Simulation summary

With r²SCAN, we obtain for Y-substituted wurtzite AlN (8.33% cation-site substitution) ((0001) monodomain film, in-plane biaxial strain 0%, a single quasi-random Al44Y4N48 configuration) (remark: not checked against measurements) a stiffness coefficient C11 of 357 GPa, a stiffness coefficient C12 of 139 GPa, a stiffness coefficient C13 of 113 GPa, a stiffness coefficient C33 of 328 GPa and a stiffness coefficient C44 of 110 GPa. With LDA, we obtain for Ca-Zr co-doped wurtzite AlN with 25% Ca and 25% Zr on the cation sites (zero stress, single Al24Ca12Zr12N48 SQS, monodomain state) (remark: not checked against measurements) a stiffness coefficient C11 of 217 GPa, a stiffness coefficient C12 of 133 GPa, a stiffness coefficient C13 of 108 GPa, a stiffness coefficient C33 of 127 GPa and a stiffness coefficient C44 of 78 GPa. Calculations on La-doped polar orthorhombic HfO2 (Pca2₁) with La on 6.25% of cation sites and charge-compensating vacancies on 1.56% of O sites (Hf30La2O63 SQS (one configuration), (111) film, in-plane strain +2% biaxial, single domain, long axis labelled 1, polarization axis labelled 3 with its sense taken from the fluorite parent) with r²SCAN (remark: not checked against measurements) yield a stiffness coefficient C11 of 213 GPa, a stiffness coefficient C22 of 345 GPa, a stiffness coefficient C33 of 350 GPa, a stiffness coefficient C23 of 101 GPa, a stiffness coefficient C13 of 47 GPa and a stiffness coefficient C12 of 71 GPa. Calculations on polar orthorhombic (Pca21) Hf0.5Zr0.5O2 with La on 6.25% of the cation sites and Ta on 6.25% of the cation sites ((001) film at 0% biaxial strain, one quasi-random Hf14Zr14La2Ta2O64 cell, single domain, axis 1 the long one and 3 along the polarization as counted from fluorite) with r2SCAN+rVV10 (remark: not checked against measurements) yield a stiffness coefficient C11 of 355 GPa, a stiffness coefficient C22 of 389 GPa, a stiffness coefficient C33 of 370 GPa, a stiffness coefficient C23 of 132 GPa, a stiffness coefficient C13 of 110 GPa and a stiffness coefficient C12 of 143 GPa. Calculations on polar orthorhombic (Pca21) HfO2 with Sn on 6.25% of the cation sites ((111) film at 0% biaxial strain, one quasi-random Hf30Sn2O64 cell, single domain, axis 1 the long one and 3 along the polarization as counted from fluorite) with GGA-PBEsol (remark: not checked against measurements) yield a stiffness coefficient C11 of 364 GPa, a stiffness coefficient C22 of 393 GPa, a stiffness coefficient C33 of 383 GPa, a stiffness coefficient C23 of 127 GPa, a stiffness coefficient C13 of 105 GPa and a stiffness coefficient C12 of 143 GPa. With LDA, we obtain for Pb-doped polar orthorhombic HfO2 (Pca2₁) with Pb on 6.25% of cation sites and charge-compensating vacancies on 3.12% of O sites (zero external stress, one Hf30Pb2O62 SQS supercell, one domain, index 1 for the long axis and 3 for the polar axis, pointing along P relative to fluorite) (remark: not checked against measurements) a stiffness coefficient C11 of 379 GPa, a stiffness coefficient C22 of 354 GPa, a stiffness coefficient C33 of 352 GPa, a stiffness coefficient C23 of 119 GPa, a stiffness coefficient C13 of 114 GPa and a stiffness coefficient C12 of 141 GPa. Calculations on Sc-substituted wurtzite AlN (16.7% cation-site substitution) ((0001) monodomain film, in-plane biaxial strain -1%, a single quasi-random Al40Sc8N48 configuration) with r²SCAN (remark: not checked against measurements) yield a stiffness coefficient C11 of 366 GPa, a stiffness coefficient C12 of 155 GPa, a stiffness coefficient C13 of 125 GPa, a stiffness coefficient C33 of 314 GPa and a stiffness coefficient C44 of 105 GPa. With GGA-PBEsol, we obtain for wurtzite GaN with La on 25% of the cation sites (stress-free, one quasi-random Ga36La12N48 cell, single domain) (remark: not checked against measurements) a stiffness coefficient C11 of 209 GPa, a stiffness coefficient C12 of 106 GPa, a stiffness coefficient C13 of 97 GPa, a stiffness coefficient C33 of 231 GPa and a stiffness coefficient C44 of 50 GPa. Calculations on polar orthorhombic (Pca21) Hf0.5Zr0.5O2 with La on 3.12% of the cation sites, Al on 3.12% of the cation sites and compensating vacancies on 1.56% of the O sites (stress-free, one quasi-random Hf15Zr15LaAlO63 cell, single domain, axis 1 the long one and 3 along the polarization as counted from fluorite) with LDA (remark: not checked against measurements) yield a stiffness coefficient C11 of 373 GPa, a stiffness coefficient C22 of 355 GPa, a stiffness coefficient C33 of 341 GPa, a stiffness coefficient C23 of 112 GPa, a stiffness coefficient C13 of 111 GPa and a stiffness coefficient C12 of 147 GPa. Calculations on B-substituted wurtzite GaN (4.17% cation-site substitution) ((0001) monodomain film, in-plane biaxial strain +1%, a single quasi-random Ga46B2N48 configuration) with r2SCAN+rVV10 (remark: not checked against measurements) yield a stiffness coefficient C11 of 355 GPa, a stiffness coefficient C12 of 122 GPa, a stiffness coefficient C13 of 96 GPa, a stiffness coefficient C33 of 393 GPa and a stiffness coefficient C44 of 102 GPa. Calculations on B-substituted wurtzite GaN (8.33% cation-site substitution) ((0001) monodomain film, in-plane biaxial strain +1%, a single quasi-random Ga44B4N48 configuration) with r²SCAN (remark: not checked against measurements) yield a stiffness coefficient C11 of 361 GPa, a stiffness coefficient C12 of 120 GPa, a stiffness coefficient C13 of 96 GPa, a stiffness coefficient C33 of 394 GPa and a stiffness coefficient C44 of 106 GPa. With LDA, we obtain for wurtzite Al0.75Sc0.25N with Hf on 8.33% of the cation sites and C on 8.33% of the anion sites (zero stress, single Al32Sc12Hf4C4N44 SQS, monodomain state) (remark: not checked against measurements) a stiffness coefficient C11 of 307 GPa, a stiffness coefficient C12 of 165 GPa, a stiffness coefficient C13 of 138 GPa, a stiffness coefficient C33 of 209 GPa and a stiffness coefficient C44 of 107 GPa. Calculations on polar orthorhombic (Pca21) ZrO2 with uncompensated vacancies on 3.12% of the O sites ((001) film at -2% biaxial strain, Zr32O62 cell, single domain, axis 1 the long one and 3 along the polarization as counted from fluorite) with r2SCAN+rVV10 (remark: not checked against measurements) yield a stiffness coefficient C11 of 429 GPa, a stiffness coefficient C22 of 375 GPa, a stiffness coefficient C33 of 369 GPa, a stiffness coefficient C23 of 135 GPa, a stiffness coefficient C13 of 133 GPa and a stiffness coefficient C12 of 195 GPa. Calculations on polar orthorhombic (Pca21) HfO2 with N on 3.12% of the anion sites and compensating vacancies on 1.56% of the O sites (epitaxial (111) film, 0% in-plane biaxial strain, Hf32O61N2 supercell, single domain, 1 = long axis, 3 = direction of P with fluorite as reference) with r2SCAN+rVV10 (remark: not checked against measurements) yield a stiffness coefficient C11 of 407 GPa, a stiffness coefficient C22 of 411 GPa, a stiffness coefficient C33 of 415 GPa, a stiffness coefficient C23 of 137 GPa, a stiffness coefficient C13 of 121 GPa and a stiffness coefficient C12 of 157 GPa. With GGA-PBEsol, we obtain for Mg-Si co-doped wurtzite AlN with 16.7% Mg and 16.7% Si on the cation sites ((0001) monodomain film, in-plane biaxial strain +3%, a single quasi-random Al32Mg8Si8N48 configuration) (remark: not checked against measurements) a stiffness coefficient C11 of 297 GPa, a stiffness coefficient C12 of 91 GPa, a stiffness coefficient C13 of 102 GPa, a stiffness coefficient C33 of 238 GPa and a stiffness coefficient C44 of 113 GPa. With r2SCAN+rVV10, we obtain for Be-doped polar orthorhombic Hf0.5Zr0.5O2 (Pca2₁) with Be on 3.12% of cation sites and charge-compensating vacancies on 1.56% of O sites (zero external stress, one Zr16Hf15BeO63 SQS supercell, one domain, index 1 for the long axis and 3 for the polar axis, pointing along P relative to fluorite) (remark: not checked against measurements) a stiffness coefficient C11 of 366 GPa, a stiffness coefficient C22 of 385 GPa, a stiffness coefficient C33 of 375 GPa, a stiffness coefficient C23 of 124 GPa, a stiffness coefficient C13 of 108 GPa and a stiffness coefficient C12 of 142 GPa. Calculations on the polar Pca2₁ phase of Hf0.5Zr0.5O2 with 6.25 cat.% V and N on 3.12% of anion sites (zero external stress, one Hf15Zr15V2O62N2 SQS supercell, one domain, index 1 for the long axis and 3 for the polar axis, pointing along P relative to fluorite) with LDA (remark: not checked against measurements) yield a stiffness coefficient C11 of 241 GPa, a stiffness coefficient C22 of 340 GPa, a stiffness coefficient C33 of 335 GPa, a stiffness coefficient C23 of 84 GPa, a stiffness coefficient C13 of 40 GPa and a stiffness coefficient C12 of 69 GPa. With HSE06, we obtain for wz-AlN alloyed with P at an anion fraction of 8.33% (fully relaxed Al48P4N44 supercell, single-domain) (remark: not checked against measurements) a stiffness coefficient C11 of 365 GPa, a stiffness coefficient C12 of 133 GPa, a stiffness coefficient C13 of 99 GPa, a stiffness coefficient C33 of 358 GPa and a stiffness coefficient C44 of 109 GPa. With GGA-PBEsol, we obtain for Al0.67Sc0.33N (wurtzite, anion-site occupancy: C 4.17%, O 4.17%) (zero stress, single Al32Sc16C2N44O2 SQS, monodomain state) (remark: not checked against measurements) a stiffness coefficient C11 of 293 GPa, a stiffness coefficient C12 of 153 GPa, a stiffness coefficient C13 of 129 GPa, a stiffness coefficient C33 of 186 GPa and a stiffness coefficient C44 of 99 GPa. With LDA, we obtain for polar Pca2₁ orthorhombic ZrO2 (ε_biax = -3%, (011) film, monodomain, axes: 1 long, 3 along P (P = 0 in fluorite)) (remark: not checked against measurements) a stiffness coefficient C11 of 463 GPa, a stiffness coefficient C22 of 441 GPa, a stiffness coefficient C33 of 378 GPa, a stiffness coefficient C23 of 151 GPa, a stiffness coefficient C13 of 160 GPa and a stiffness coefficient C12 of 207 GPa. With r2SCAN+rVV10, we obtain for wurtzite AlN with Zn on 16.7% of the cation sites and Hf on 16.7% of the cation sites ((0001) film at +3% biaxial strain, one quasi-random Al32Zn8Hf8N48 cell, single domain) (remark: not checked against measurements) a stiffness coefficient C11 of 288 GPa, a stiffness coefficient C12 of 117 GPa, a stiffness coefficient C13 of 118 GPa, a stiffness coefficient C33 of 198 GPa and a stiffness coefficient C44 of 110 GPa. Calculations on ferroelectric orthorhombic (Pca2_1) Hf0.5Zr0.5O2 with 6.25% uncompensated oxygen vacancies (per O site) (zero external stress, one Hf16Zr16O60 SQS supercell, one domain, index 1 for the long axis and 3 for the polar axis, pointing along P relative to fluorite) with HSE06 (remark: not checked against measurements) yield a stiffness coefficient C11 of 361 GPa, a stiffness coefficient C22 of 382 GPa, a stiffness coefficient C33 of 338 GPa, a stiffness coefficient C23 of 118 GPa, a stiffness coefficient C13 of 103 GPa and a stiffness coefficient C12 of 144 GPa. With r²SCAN, we obtain for wurtzite Al0.67Sc0.33N with Ca on 2.08% of the cation sites and Ti on 2.08% of the cation sites (stress-free, one quasi-random Al30Sc16TiCaN48 cell, single domain) (remark: not checked against measurements) a stiffness coefficient C11 of 301 GPa, a stiffness coefficient C12 of 146 GPa, a stiffness coefficient C13 of 130 GPa, a stiffness coefficient C33 of 200 GPa and a stiffness coefficient C44 of 100 GPa. Calculations on Li-Al co-doped wurtzite ZnO with 8.33% Li and 8.33% Al on the cation sites (zero stress, single Zn40Li4Al4O48 SQS, monodomain state) with r2SCAN+rVV10 (remark: not checked against measurements) yield a stiffness coefficient C11 of 199 GPa, a stiffness coefficient C12 of 119 GPa, a stiffness coefficient C13 of 102 GPa, a stiffness coefficient C33 of 194 GPa and a stiffness coefficient C44 of 38 GPa.